We ran DFT (LDA) on EuZnSiSe4 (No. 40) (-0.5% biaxial strain in the (010) plane) and found that its net magnetization is 1.00 μB per atom.